With r2SCAN, we obtain for the (11-1) surface of Li3CuGa2Al2Ge8N16 (P1) (remark: may be polar) a surface energy of 1.9 J m⁻².

Calculations on KAcMnWO6 (R3, #146) with r2SCAN yield a theoretical minimum direct energy gap of 1.50 eV.

With r2SCANh, we obtain for PdGe11O24 (P1, #1) an enthalpy of formation of -1.7 eV atom⁻¹.

With HSE06, we obtain for RaSiN2 (Cmce) a theoretical minimum direct energy gap of 4.01 eV.

With r2SCAN, we obtain for IrCuGa2 (Fm-3m, #225) a D_calc of 12.01 g/cm³, an energy relative to the most stable decomposition products of 166 meV/atom, an E_coh of 4.39 eV atom⁻¹ and a density of states at the Fermi energy of 0.37 per eV per atom.

Calculations on Mg2ZrV2O6 (Pnma) with r2SCAN+U yield a volume of 11 A^3/atom.

With r2SCAN, we obtain for the (110) surface of L12 NbRu3 (Pm-3m) a surface energy of 2.7 J m⁻².

With r2SCAN+rVV10, we obtain for BaLa3Y2Sb2Te4 (P4/mmm, #123) an enthalpy of formation of -1.7 eV atom⁻¹.

In the lab, Sr2Ta2O7 (Cmcm) shows a band gap of 4.5 eV. Calculations on Sr2Ta2O7 (Cmcm) with HSE06 yield a theoretical band gap of 4.5 eV.

Calculations on PtIr2O6 (P4_2/mnm, #136) with r2SCAN yield a D_calc of 11.61 g/cm³, an energy relative to the most stable decomposition products of 19 meV/atom, an E_coh of 4.93 eV atom⁻¹ and a density of states at the Fermi energy of 0.31 per eV per atom.

With r2SCAN, we obtain for Dy16O23(O2) (P1, #1) a D_calc of 8.27 g/cm³ and an energy relative to the most stable decomposition products of 22 meV/atom.

Calculations on Ba2HfTaO6 (P6_3/mmc, #194) with r2SCAN yield a D_calc of 8.35 g/cm³, an energy relative to the most stable decomposition products of 48 meV/atom and an E_coh of 6.91 eV atom⁻¹.